First-principles data

With r²SCAN+rVV10, we obtain for a vacuum-separated HfO₂ (101) slab containing 6 cation planes and constructed from the tetragonal structure (space group P42/nmc) (indexed on a 3.6 × 3.6 × 5.2 Å cell, 1×2 cell, bare, doped with 2 Al for Hf and 1 O vacancy per 89 Å² cell, dopants in the middle layers) (remark: not checked against measurements; the doped film is only metastable) a mean CN_eff(Al) of 4.1, an average bond length around aluminum of 1.833 Å, an average Bader effective charge of Al of 2.51 e, a shortest interatomic distance d(Al–Al) of 3.85 Å, a minimum distance between Al and the oxygen vacancy of 2.28 Å and a change in bond vectors far from the dopant atoms (mean) of 0.08 Å.